Simulation summary

HSE06 on r2SCAN geometries run on amorphous In-Ga-Zn oxide (In:Ga:Zn = 5:1:6), Ga atom (neighbours O at 1.79, 1.84 and 1.89 Å; nearest metal Zn at 2.78 Å; 1.64 Å from the defect) with the most spin in its sphere at an O vacancy holding one H (charge 0; as H on metal; the missing O was bonded to 1 In, 1 Ga and 2 Zn; nearest metals Ga at 1.6 Å, In at 2.0 Å, Zn at 2.6 Å, Zn at 2.7 Å and Zn at 2.7 Å) (remark: not checked against measurements; a learned potential made the glass; it may ionize in a larger cell; this method's Ga and In couplings were 30 to 70% too small in two measured radicals; the isotropic part lacks core polarization; this form is never the stable one in HSE06) finished: ⁶⁹Ga isotropic HFC constant = 1186 MHz, gallium-69 principal hyperfine value of least magnitude = 1129 MHz, ⁶⁹Ga hyperfine tensor eigenvalue of second-largest magnitude = 1131 MHz, principal ⁶⁹Ga HFCC (largest in magnitude) = 1298 MHz
r2SCAN + T-matrix and Boltzmann transport run on zinc-blende GeSi in F-43m, Cr on Ge's site, ordered model, charge -1, 3 unpaired electrons, no free-carrier scattering, 1e20 defects/cm³ (remark: this method missed its lab check on dopants that give free carriers; leaves out scattering by the defect's spin or reorientation; rough, as its electronic state depends on the k-points; the real, disordered material conducts heat much less well) finished: mean defect-induced phonon scattering rate at 0.5 THz = 2.0 ns⁻¹, mean defect-induced phonon scattering rate at 1 THz = 560 ns⁻¹, mean defect-induced phonon scattering rate at 1.5 THz = 100 ns⁻¹, mean defect-induced phonon scattering rate at 2 THz = 48 ns⁻¹, mean defect-induced phonon scattering rate at 3 THz = 95 ns⁻¹, mean defect-induced phonon scattering rate at 4 THz = 75 ns⁻¹
PBEsol at r2SCAN's lattice run on cubic ZnS, H interstitial defect complexed with a Zn monovacancy, charge -1, C3v symmetry, local vibrational mode: the 2nd highest of 3, a bend or wag of H across its bond to S, 2-fold degenerate finished: harmonic frequency calculated in the 64-atom host supercell with one k-point = 560 cm-1
RPBE//rev-vdW-DF2 run on reaction Al(EtCp)Cl* → AlCl* + (EtCp)* on Al-terminated Ni2Al3(10-11) (remark: DFT didn't follow the whole path) finished: forward activation barrier from the adsorbed reactant = 0.45 eV
r2SCAN ΔSCF run on bixbyite In2O3 in Ia-3, Hf on In's site next to N on O's site, charge 0, on the In site with 6 O at 2.13 to 2.23 Å, atom: Hf with 1 N at 2.07 Å and 5 O at 2.07 to 2.21 Å, part of the defect (remark: such values missed their lab check, which had only other elements; the frozen core may make Hf's shifts 10 to 20% too large) finished: Hf 4f XPS chemical shift vs. Hf on the In site (q = +1) = -0.84 eV, Hf 4f initial-state CLS vs. Hf_In (q = +1) = -0.70 eV, core-hole screening contribution to the Hf 4f binding-energy shift with respect to substitutional Hf_In with charge +1 = -0.14 eV
HSE06 hybrid DFT run on 4H-SiC in P63mc, Mg on Si's site next to S on C's site, 4H polytype, charge +1, spin 1/2, on the quasi-cubic site of C and the quasi-cubic site of Si, about C1 symmetry, nucleus: Si with 4 C at 1.87 to 1.91 Å, 1.87 Å from the atom with the most spin (remark: the isotropic part lacks core polarization) finished: ²⁹Si HFC Axx (principal value of smallest magnitude) = 24.6 MHz, ²⁹Si hyperfine parameter A2 (principal values ordered by magnitude) = 25.2 MHz, ²⁹Si principal hyperfine coupling constant of largest magnitude = 26.0 MHz
RPBE//r2SCAN+rVV10 run on initially bare amorphous InGaZnO4, after adsorbing 7.7 HCl per nm², reaction HCl(g) → HCl(surface, split or whole), 1.16 nm² cell (remark: not checked against measurements; a rebuilt layer, which a real surface needn't reach; one patch of a glass that a learned potential made) finished: mean energy of reaction for raising the coverage from 6.0 per nm² to this value = -0.34 eV
HSE06 hybrid DFT run on N-vacancy defect near the interface between Si₃N₄ and Si(001), 2.3 Å into the amorphous Si3N4 from interface 2, at a site bonded to 3 Si (remark: one site in one model; includes a wider rearrangement of the stack; the carrier is trapped on other atoms nearby; its rebonding leaves an atom further out short of a bond; this method missed its lab check) finished: ΔQ (0/-1) = 1.7 amu^½ Å
r2SCAN+rVV10 run on lone Pb ad-atom on W(100) (remark: the program warned about an electronic state; the slab's magnetism may be an artefact) finished: dTS(ad–W), shortest, lowest-barrier hop = 2.84 Å, zTS − z_top(clean) for the lowest-barrier hop = 2.22 Å, Bader charge at the transition state of the lowest-barrier hop = -0.08 e, magnitude of the adatom's Hirshfeld magnetic moment (spin only) at the easiest hop's transition state = 0.00 μ_B
r2SCAN+rVV10 run on H-terminated Ge(100)-(2×1), one H per dimer atom, with 4.7 HCl per nm² adsorbed, 1.28 nm² cell (remark: a rebuilt layer, which a real surface needn't reach) finished: mean atoms-in-molecules (AIM) charge by Bader partitioning for added Cl with Ge coordination number 1 = -0.56 e, mean Cl-Ge bond distance for added Cl coordinated to 1 Ge = 2.177 Å
r2SCAN ΔSCF run on metal-insulator-metal stack of monoclinic (010) HfO₂ with (001) TiN electrodes, O atom (bonded to 3 Hf at 1.97 to 2.78 Å; 3.0 Å from the defect's centre; 4.5 Å into the monoclinic HfO2(010) from the electrode's outer plane) at interstitial O (4.1 Å into the monoclinic HfO2(010) from the electrode's outer plane) in a stack (remark: atoms' shifts narrowly missed their lab check; one small model of the interface; the stack has a lower, rebuilt form; includes a wider rearrangement of the stack; atoms move off their sites; the shift's zero is unsure by a few tenths of an eV) finished: binding-energy shift of the O 1s photoelectron line from its mean position in defect-free m-HfO₂(010) at 3–5.5 Å from the metal = -0.65 eV
ωB97M-V/C-PCM//B3LYP-D4 run on breaking of the Al-N bond in a cluster model of AlN, AlCl₂(H₂O)-NHAl(OH)₂(H₂O), on reaction with H₃PO₄ in the aqueous phase, 3 further explicit waters, etchant at 1 mol/L, a path on which the metal first binds the new group (remark: this method missed its lab check; the change with temperature is unreliable; the metal has fewer neighbors than in many solids, so may react far more easily than its film; the metal may hold too few waters; ωB97M-V's barriers on metals are below measured ones; forms with a further bridge, which can be much lower, were left out) finished: log10(k_Eyring/s⁻¹) per bond at 80 °C with 1 mol/L etchant = 3.3, log10(k_Eyring/s⁻¹) per bond at 160 °C with 1 mol/L etchant = 5.2
r2SCAN+rVV10 run on lone Pb ad-atom on Pt(100) finished: minimum adatom–Pt distance in the ground-state adsorption geometry = 2.79 Å, height h at the preferred adsorption site, above the top atom of the clean surface = 2.01 Å, Bader charge at the most stable site = 0.72 e, absolute Hirshfeld spin moment of the adatom at its most stable site = 0.00 μ_B
r2SCAN-D4/SMD//B3LYP-D4 run on breaking of the Si-Ge bond in a cluster model of SiGe, SiH₂F-GeH₃, on reaction with F⁻ in the aqueous phase, 3 further explicit waters, etchant at 1 mol/L, associative path (remark: this method missed its lab check; the change with temperature is unreliable; ωB97M-V's barriers for Ge and SiGe are far above those from measured etch rates) finished: log10(k_Eyring/s⁻¹) per bond at 80 °C with 1 mol/L etchant = 6.6
ωB97X-D3(BJ) run on gas-phase reaction Hf(CH₃O)(NH₂)₃ + NH₃ → Hf(NH₂)₄ + CH₃OH finished: entropy of the singlet transition state relative to the separated reactants at 298 K and 1 bar = -156.7 J/(mol K), zero-point energy of the singlet transition state relative to the separated reactants = -1.7 kJ/mol
r2SCAN+rVV10 run on Cl₂ adsorbed on bare Ti-terminated TiN(111), coverage 1.08 per nm², reacted: split into 2 × Cl (on Ti), 1 Cl-Cl bond opened (remark: the slab's magnetism is unchecked; the slab's magnetism is probably much exaggerated) finished: closest bonding distance of adsorbate Cl to surface Ti = 2.49 Å
HSE06 hybrid DFT run on rutile TiO₂ in P4₂/mnm, Cr incorporated on the Ti sublattice, charge 0, spin 1, about C2 symmetry, nucleus: O with 1 Cr at 1.76 Å and 2 Ti at 2.09 Å, 1.76 Å from the atom with the most spin finished: l = 1 component of the spin population in the atom's PAW sphere = -0.102 electrons
rev-vdW-DF2 run on SiH2OC(CH3)(CHC(CH3)(O)) adsorbed on Ru(10-11) (remark: some starts fell apart, so it may be short-lived) finished: intramolecular O–Si bond length of the adsorbed species = 1.87 Å, longest silicon-hydrogen bond length in the adsorbate = 1.72 Å
DFT (PBEsol) run on Sn diffusion along the coincidence interface of Rh(111) with O-terminated α-quartz SiO₂(0001), matched at 13:4 surface cells, rotated by 13.9°, SiO2 strained by -1.5% and -1.5% (remark: the same calculation in r2SCAN missed its lab check; an idealized interface; metastable, as the host can rebuild around the defect; may depend on the cell's width) finished: activation energy for migration of the Sn interstitial or interstitialcy along [1̄01] = 3.18 eV, activation energy for migration of the Sn interstitial or interstitialcy along [12̄1] = 3.18 eV
r2SCAN meta-GGA run on an extra Bi atom in hydrogenated amorphous silicon nitride (SiN:H) with 20% H, charge +2, mean over cells' lowest sites (remark: this method missed its lab check; the glass is a bond-switching model; the guest binds to a flaw of the glass in some cells) finished: minimum interatomic distance to Bi = 2.34 Å
G0W0@ωB97X-D3(BJ)//ωB97X-D3(BJ) run on gaseous ZnCl(iPr-amd), name: chloro(N,N'-diisopropylacetamidinato)zinc (remark: not checked against measurements) finished: vertical ionization energy from occupied level 20 (counted from the HOMO, degenerate levels as one) = 16.8 eV, vertical ionization energy from occupied level 21 (counted from the HOMO, degenerate levels as one) = 17.0 eV, vertical ionization energy from occupied level 22 (counted from the HOMO, degenerate levels as one) = 17.2 eV, vertical ionization energy from occupied level 23 (counted from the HOMO, degenerate levels as one) = 17.7 eV, vertical ionization energy from occupied level 24 (counted from the HOMO, degenerate levels as one) = 19.1 eV, vertical ionization energy from occupied level 25 (counted from the HOMO, degenerate levels as one) = 20.4 eV
HSE06 hybrid DFT run on ordered Mg₀.₅Zn₀.₅O in Pmc2₁, W incorporated on the Zn sublattice, an ordered alloy, with the pure elements as reservoirs (remark: a hybrid suits this metal reservoir poorly; not checked against measurements) finished: defect formation energy E^f for a mid-gap Fermi level = 0.67 eV, equilibrium charge state for a mid-gap Fermi level = 3 e, formation energy at the VBM for charge state +4 = -6.23 eV, formation energy at the VBM for charge state +3 = -5.13 eV, formation energy at the VBM for charge state +2 = -3.12 eV
HISS run on C in Fd-3m, Y on C's site, net spin 1 μB at charge 0 and 0 μB at charge -1 (remark: such values missed their lab check) finished: vertical transition energy for radiative electron capture, initial charge state 0 = 2.89 eV, vertical excitation energy from the defect level to the CBM, initial charge state -1 = 3.69 eV, vertical optical emission energy, defect to valence band, charge -1 before capture = 2.33 eV, E_abs for hole photoemission to the valence band from q = 0 (vertical) = 3.13 eV
rev-vdW-DF2 run on elementary step CH₃OH* + * → CH₃* + OH* on Al-terminated NiAl(100) (remark: this method missed its lab check) finished: forward activation barrier from the adsorbed reactant = 0.99 eV, transition-state energy relative to the gas-phase reactant = -0.04 eV